TiVGe2Si2 (F222), (110) surface, 4.1 Å film
functional: r²SCAN
vacuum work function: 4.37 eV

FeB-type HfSi (001) surface (No. 62), film 12.9 angstroms in thickness
functional: PBEsol
vacuum work function: 4.13 eV

Sn2S2TeSe, sheet
functional: PBE
remark: doubtful
vacuum work function: 4.84 eV

Ga3Pt2 (0001) surface (No. 164), film 10.5 angstroms in thickness
functional: PBE
vacuum work function: 4.34 eV

marcasite-type RuAs2 (100) surface (No. 58), film 13.6 angstroms in thickness
functional: PBE
vacuum work function: 4.81 eV

Ge (P63/mmc), (0001) surface, 17.4 Å film
functional: revPBE
vacuum work function: 4.06 eV
lab value: Ge (diamond, Fd-3m): work function = 5 eV

Ir2P, (111) film, thickness ~10 Å, Ru replacing the outermost Ir atoms
functional: PBE
vacuum work function: 4.60 eV

TiMoN2 (P-3m1), (10-10) surface, 7.4 Å film
functional: PBE
vacuum work function: 4.23 eV

InS (010) surface (No. 58), film 16.0 angstroms in thickness
functional: PBEsol+D3
vacuum work function: 4.47 eV

Nb2Mo3 (C2/m), (100) surface, 6.5 Å film
functional: LDA
vacuum work function: 4.33 eV

testibiopalladite (PdSbTe), (001) slab, film 13.3 angstroms in thickness
functional: r²SCAN
vacuum work function: 4.70 eV

Ta2HfGe2Si4 (001) surface (No. 21), film 20.1 angstroms in thickness
functional: PBEsol
vacuum work function: 4.32 eV